Simulation summary

Hf5TiZr2O2 (I4/mmm) | AM05 (remark: doubtful: it includes the strain energy of another functional's geometry) | mixing energy relative to Hf3ZrO and Ti3ZrO in the Pm-3m structure 9.690 meV per atom
HfTi2ZrO (P4/mmm) | AM05 (remark: doubtful: it includes the strain energy of another functional's geometry) | mixing energy relative to Hf3ZrO and Ti3ZrO in the Pm-3m structure 13.50 meV per atom